DFT results

At the r2SCAN+U level, monoclinic Co2V2O7 (C2/m, monoclinic) shows a mass density of 4.17 g/cm^3.

At the r2SCAN level, orthorhombic Ca2Pt3Al9 (Cmcm, orthorhombic) shows a mean Bader atomic volume of calcium of 13.0 Å³, a mean Bader atomic volume of platinum of 38.6 Å³ and a mean Bader atomic volume of aluminum of 10.6 Å³.

According to r2SCAN+rVV10, monoclinic C4H4O2 (P21, monoclinic) has an energy offset between the first and second valence bands of 0.30 eV.

According to r2SCAN+U, orthorhombic TaMoO4 (Cmmm, orthorhombic) has a bulk elastic modulus of 228 GPa.